Task: estimate the detailed balance with unit sticking on rev-vdW-DF2 result for SiCl₂(CH₃)₂ on the (110) surface of tungsten (remark: this method missed its lab check on binding energies).
Answer: log10 of the thermal desorption rate constant k_des in s⁻¹ at 200 °C 9.6, log10 of the thermal desorption rate constant k_des in s⁻¹ at 300 °C 10.7 and log10 of the thermal desorption rate constant k_des in s⁻¹ at 400 °C 11.4

Task: estimate the ωB97X-D3(BJ) result for gaseous BCl2(dmp) (name: dichloro(3-dimethylaminopropyl)borane).
Answer: shortest center-to-ligand B-Cl distance 1.841 Å, longest B–Cl distance from the central atom to a ligand 1.862 Å, distance between the central B atom and a coordinating C atom 1.607 Å, B–N distance 1.656 Å, smallest ∠(C–B–Cl) 112 degrees and maximum C-B-Cl angle 118 degrees

Q: What does DFT (r2SCAN) give for an O atom (bonded to 1 In, 1 Ga and 1 Zn; 2.85 Å from the defect) at an O vacancy holding one H (charge -1; as H on metal; the missing O was bonded to 2 In and 1 Ga; nearest metals Ga at 1.8 Å, In at 2.2 Å, In at 2.4 Å, Ga at 3.4 Å and Zn at 3.5 Å) in amorphous In-Ga-Zn oxide (In:Ga:Zn = 3:1:2) (remark: such values missed their lab check; a learned potential made the glass; it may ionize in a larger cell; metals trap two of the electrons, and in HSE06 such forms are almost never as stable as charge +1)?
A: The oxygen-17 quadrupolar coupling C_Q is 5.20 MHz and the quadrupole asymmetry parameter η is 0.25.

Q: What does ωB97X-D3(BJ) give for the gas-phase reaction HF + Si(NH2)4 → NH3 + SiF(NH2)3 (second reactant: a molecular model of an amino group; surface modeled: silicon nitride)?
A: The H–F interatomic distance for the bond that reacts in the first reactant is 0.93 Å, the first-reactant Mayer bond order for the H–F bond that undergoes reaction is 0.97, the length of the silicon–nitrogen bond that reacts in the second reactant is 1.72 Å, the Mayer bond order (MBO) of the reactive Si–N bond in the second reactant is 1.18 and the Hirshfeld partial charge on the Si atom of the second reactant is 0.46 e.

Q: What does PBE0-D3(BJ)/SMD//B3LYP-D4 give for the aqueous cleavage of the W-O bond of WO2(OH)-OWO2OH (a cluster model of WO3) by two HF (3 further explicit waters, etchant at 1 mol/L, its parts already together, a path on which the metal first binds the new group) (remark: this method missed its lab check; no saddle was found, so a constrained structure stands in for it; includes the metal's uptake of water; the metal may hold too few waters; forms with a further bridge, which can be much lower, were left out)?
A: The Gibbs free energy change from the isolated reactants to transition state 3 (tungsten–oxygen bond scission) at 25 °C is 11.7 kJ mol⁻¹.

Task: estimate the DFT (r2SCAN) result for a Zn atom (bonded to 5 O; 3.22 Å from the defect) at an O vacancy (charge +2; the missing O was bonded to 1 In, 1 Ga and 1 Zn; nearest metals Ga at 2.2 Å, In at 2.3 Å, Zn at 2.3 Å, Zn at 2.7 Å and Zn at 3.2 Å) in melt-quenched amorphous InGaZnO₄ (quench rate 3 K/ps) (remark: not checked against measurements; a learned potential made the glass; without the cell's charged background, about 0.2 eV higher per unit of positive charge; with the core hole its sign may differ).
Answer: initial-state zinc 1s core-electron binding energy minus its mean value in the film without defects -0.18 eV and initial-state ΔBE(Zn 1s) vs. the same atom without the defect -0.41 eV

Task: estimate the transition-state theory on rev-vdW-DF2//r2SCAN+rVV10 result for the etch step (*Ge)3GeH + HCl(g) → (*Ge)2GeHCl + *GeH (HCl breaking the Ge-Ge back bond) on Ge(111) with a single hydrogen atom chemisorbed on each first-layer germanium atom (simulation cell of 1.25 nm²) (remark: r2SCAN+rVV10 missed its lab check on barriers).
Answer: log base 10 of the number of barrier crossings per second per open site from the gas at 25 °C and 1 Torr -21.5, log base 10 of the number of barrier crossings per second per open site from the gas at 250 °C and 1 Torr -10.9, log base 10 of the number of barrier crossings per second per open site from the gas at 600 °C and 1 Torr -5.1 and log10(k/s⁻¹) for barrier crossing from the adsorbed state at 25 °C -14.9

Task: estimate the optB88-vdW//rev-vdW-DF2 result for Ta(HCl)(NH₂)Cl₃* → Ta(NH₂)Cl₃* + HCl* on the N-terminated ε-TaN(101̄1) surface (remark: the same calculation in rev-vdW-DF2 missed its lab check; freeing the products takes more than this barrier; no saddle, and the path may rise further; a reactant or product has no intact minimum).
Answer: energy barrier of the proposed pathway from the adsorbed reactant 0.00 eV

Task: estimate the hybrid DFT (HSE06) result for interstitial H in amorphous In-Ga oxide (In:Ga = 1:2) (32 sampled sites that can trap electrons, Fermi level at the conduction band minimum) (remark: a learned potential made the glass).
Answer: site fraction with stable q = +1 100 %

Q: What does RPBE on rescaled r2SCAN geometries give for a free-standing 0.45 nm diameter [010] nanowire of Ru2Si (Pnma) (5 atoms per repeat, as Ru3Si2) (remark: this method missed its lab check on elements' work functions)?
A: The work function Φ is 4.17 eV.

Task: estimate the optB88-vdW//rev-vdW-DF2 result for atomic P adlayer on Si-terminated Mo₃Si(110) (in-plane cell area 1.35 nm²) (remark: not checked against measurements).
Answer: average formation energy per adsorbate at a coverage of 0.7 nm⁻², relative to gas-phase PH₃ and H₂ -1.25 eV, average formation energy per adsorbate at a coverage of 3.0 nm⁻², relative to gas-phase PH₃ and H₂ -1.25 eV, average formation energy per adsorbate at a coverage of 5.9 nm⁻², relative to gas-phase PH₃ and H₂ -0.95 eV, average formation energy per adsorbate at a coverage of 8.9 nm⁻², relative to gas-phase PH₃ and H₂ -0.84 eV, average formation energy per adsorbate at a coverage of 10.3 nm⁻², relative to gas-phase PH₃ and H₂ -0.74 eV and average formation energy per adsorbate at a coverage of 11.8 nm⁻², relative to gas-phase PH₃ and H₂ -0.63 eV

Q: What does hybrid DFT (HSE06) give for the Al–C complex (Al_Si–Cᵢ) in diamond cubic Si (Fd3̄m) (ground-state structure at each charge state q)?
A: The formation enthalpy change ΔH_f of the defect (q = -1, E_F = E_VBM) at -1.5% hydrostatic volumetric strain is 108 meV, the formation enthalpy change ΔH_f of the defect (q = -1, E_F = E_VBM) at +1.5% hydrostatic volumetric strain is -109 meV, the E_f(ε) − E_f(0) for charge state q = -1 with E_F at the VBM, biaxial strain ε = -2% in the (001) plane, most favorable orientation is -286 meV, the E_f(ε) − E_f(0) for charge state q = -1 with E_F at the VBM, biaxial strain ε = +2% in the (001) plane, most favorable orientation is -547 meV, the change in defect formation energy at -1% strain under uniaxial stress along [110] for charge state -1, most favorable orientation, Fermi level at the VBM is -173 meV and the change in defect formation energy at +1% strain under uniaxial stress along [110] for charge state -1, most favorable orientation, Fermi level at the VBM is -166 meV.

Q: What does RPBE ΔSCF on r2SCAN+rVV10 geometries give for a surface Cu atom (bonded to 9 Cu, and to Cl and P of the adsorbate; 0.2 Å above the adsorbate-free surface's top heavy atom) beside reacted PCl3 (split into P (on Cu) and 3 × Cl (on Cu)) on Cu(111) (clean surface) (surface concentration Γ = 1.14 nm⁻²) (remark: its lab check passed, but had no case like this; other products may be lower)?
A: The Cu 2p3/2 binding energy (referenced to the Fermi level, calibrated to one measured line) is 932.50 eV and the Cu 2p3/2 core-level shift with respect to the substrate line is -0.31 eV.

Task: estimate the RPBE//rev-vdW-DF2 result for Al(CH3CH(CH2)CH3)F adsorbed on Al-terminated γ-TiAl(110) (remark: the same calculation in rev-vdW-DF2 missed its lab check).
Answer: formation energy w.r.t. Al(s) + CH₄(g) + HF(g) + H₂(g) 1.04 eV

Task: estimate the DFT (r2SCAN) result for an O vacancy near the interface of amorphous Al2O3 on amorphous SiO2 (1.7 Å into the amorphous SiO2 from interface 1, at a site bonded to 2 Si, Fermi level at the VBM of amorphous Al2O3, against O2 molecules) (remark: one site in one model; not converged with the cell's size; not checked against measurements).
Answer: E^f (q = +2) 1.51 eV

Q: What does DFT (r2SCAN) give for a neutral C vacancy in ZrC (Fm-3m) (removed C referred to the pure element) (remark: not checked against measurements)?
A: The energy of formation is 1.14 eV.

Task: estimate the detailed balance with unit sticking on r2SCAN+rVV10//rev-vdW-DF2 result for BHF2 adsorbed on Mo(110) (remark: the same calculation in rev-vdW-DF2 missed its lab check on binding energies).
Answer: log10 of the thermal desorption rate constant k_des in s⁻¹ at 200 °C 2.0, log10 of the thermal desorption rate constant k_des in s⁻¹ at 300 °C 4.5 and log10 of the thermal desorption rate constant k_des in s⁻¹ at 400 °C 6.3

Q: What does PBE0-D3(BJ)//ωB97X-D3(BJ) give for the gas-phase dissociative electron attachment e⁻ + Hf(NH2)2(NMe2) → Hf(NH2)2⁻ + NMe2 (remark: not checked against measurements)?
A: The minimum energy thermochemically required for the reaction at 0 K is 3.64 eV.

Q: What does ωB97M-V//ωB97X-D3(BJ) give for the gas-phase dissociative ionization e⁻ + In(MeCp)Me2 → InMe2 + MeCp⁺ + 2 e⁻ (remark: not checked against measurements; a ground state's spin is unsure)?
A: The minimum energy thermochemically required for the reaction at 0 K is 10.50 eV.

Task: estimate the HSE06 on r2SCAN geometries result for an O atom (bonded to 1 Ga and 2 Zn; 3.68 Å from the defect) at an O vacancy holding two H (charge 0; as two H on metals; the missing O was bonded to 2 Ga and 1 Zn; nearest metals Ga at 1.8 Å, Zn at 1.9 Å, Ga at 2.2 Å, Zn at 3.2 Å and Ga at 3.2 Å) in non-crystalline Ga-Zn oxide of metal composition Ga:Zn = 1:1 (remark: such values missed their lab check; a learned potential made the glass).
Answer: oxygen-17 quadrupolar coupling C_Q 5.56 MHz

Q: What does r2SCAN with semicore states give for a Ga atom (bonded to 4 O at 1.84 to 1.90 Å) in non-crystalline Ga-Zn oxide of metal composition Ga:Zn = 2:1 (undefected host, quenched structure no. 1) (remark: such values missed their lab check; a learned potential made the glass)?
A: The nuclear quadrupole coupling constant C_Q of ⁷¹Ga is 17.8 MHz.

Q: What does B2GP-PLYP-D3(BJ)//ωB97X-D3(BJ) give for the gas-phase dissociative ionization e⁻ + AlMe2(acac) → AlMe2⁺ + acac + 2 e⁻ (acac: acetylacetonato) (remark: not checked against measurements)?
A: The minimum energy thermochemically required for the reaction at 0 K is 12.12 eV.

Q: What does PBEsol + Landauer transport give for the asymmetric 91° grain boundary (9 -1 2)/(0 1 -5) in C11b WSi2 (remark: the same calculation in r2SCAN missed its lab check on pure metals' clean boundaries; a lower structure may exist; sensitive to the cell, as the crystal has few channels)?
A: The area-specific resistance is 12.1 fΩ m², the mean electron reflection probability for incidence from the (9 1̄ 2) grain is 61.4 %, the mean electron reflection probability for incidence from the (0 1 5̄) grain is 68.2 % and the Landauer G/A is 0.05360 ×10¹⁵ S/m².

Task: estimate the optB88-vdW//rev-vdW-DF2 result for the reaction chain-C6* → CCCC* + C2* on Si-terminated MnP-type RhSi(011) (axes b < a < c) (chain-C6: a chain of bare carbon atoms) (remark: the same calculation in rev-vdW-DF2 missed its lab check).
Answer: reaction barrier measured from the adsorbed reactant 1.68 eV